First-principles data

oxygen interstitial (O_i) in a-In-Ga-Zn-O with In:Ga:Zn = 5:1:6 by HSE (remark: a learned potential made the glass; not checked against measurements; it may sooner change its charge at most sites; a lower hop is often missed) -> standard deviation over sites of the lowest single-hop barrier (charge 0, the O-O bond passes to another pair of O) 0.34 eV
O-site F in amorphous Ga-Zn mixed oxide ([Ga]:[Zn] = 1:2) by HSE06 (relaxed in HSE06) (remark: a learned potential made the glass; not checked against measurements; a lower hop is often missed; one hop doesn't show how mobile it is; the sites that gave a value needn't be typical) -> site-to-site standard deviation of the lowest single-hop migration barrier of F in charge state +1 0.43 eV
interstitial O in amorphous In-Ga-O with an In/Ga atomic ratio of 2/1 by DD-PBE0 (remark: a learned potential made the glass; not checked against measurements; it may sooner change its charge at most sites; a lower hop is often missed) -> standard deviation over sites of the lowest single-hop barrier (charge 0, the O-O bond passes to another pair of O) 0.30 eV
V_O filled by one H in amorphous In-Si-O, In:Si = 14:1 by r²SCAN (remark: a learned potential made the glass; not checked against measurements; in r2SCAN it would probably ionise first at some sites) -> site-to-site standard deviation of the minimum single-hop barrier from metal-bound H to a hydroxyl, q = +1 0.24 eV, standard deviation of the minimum single-jump activation energy across sites (H hopping among metals, charge +1) 0.25 eV
interstitial Cl in amorphous In-Ga-Zn oxide (In:Ga:Zn = 2:2:1) by HSE06 (relaxed in HSE06) (remark: a learned potential made the glass; not checked against measurements; a lower hop is often missed; one hop doesn't show how mobile it is) -> site-to-site standard deviation of the lowest single-hop migration barrier of Cl in charge state -1 0.56 eV
single hydrogen atom at an oxygen vacancy site in amorphous In-Ga-Sn oxide, cation ratio In:Ga:Sn = 4:1:1 by r²SCAN (remark: a learned potential made the glass; not checked against measurements; in r2SCAN it would probably ionise first at some sites) -> site-to-site standard deviation of the minimum single-hop barrier from metal-bound H to a hydroxyl, q = +1 0.26 eV, standard deviation of the minimum single-jump activation energy across sites (H hopping among metals, charge +1) 0.48 eV
Cl_i in low-density a-InGaZnO₄ (ρ = 5.53 g/cm³) by HSE (remark: a learned potential made the glass; not checked against measurements; a lower hop is often missed; one hop doesn't show how mobile it is) -> site-to-site standard deviation of the lowest single-hop migration barrier of Cl in charge state -1 0.38 eV
fluorine interstitial (F_i) in a-In-Ga-Zn-O with In:Ga:Zn = 1:1:2 by DD-PBE0 (remark: a learned potential made the glass; not checked against measurements; a lower hop is often missed; one hop doesn't show how mobile it is) -> site-to-site standard deviation of the lowest single-hop migration barrier of F in charge state -1 0.35 eV
O-site F in amorphous In-Zn mixed oxide ([In]:[Zn] = 2:1) by HISS (remark: a learned potential made the glass; not checked against measurements; a lower hop is often missed; one hop doesn't show how mobile it is; the sites that gave a value needn't be typical) -> site-to-site standard deviation of the lowest single-hop migration barrier of F in charge state +1 0.37 eV
interstitial O in non-crystalline Ga₂O₃ by HSE (remark: a learned potential made the glass; not checked against measurements; a lower hop is often missed) -> standard deviation over sites of the lowest single-hop barrier (charge -2, the spare oxide ion moves on) 0.42 eV
vacant O site in amorphous In–W oxide (In:W = 14:1) by HSE (remark: a learned potential made the glass; not checked against measurements) -> standard deviation across sites of the minimum activation energy for a single vacancy jump, in the +2 charge state 0.31 eV
vacant O site in amorphous Ga–Sn oxide (Ga:Sn = 1:1) by HSE06 (relaxed in HSE06) (remark: a learned potential made the glass; not checked against measurements) -> standard deviation across sites of the minimum activation energy for a single vacancy jump, in the +2 charge state 0.37 eV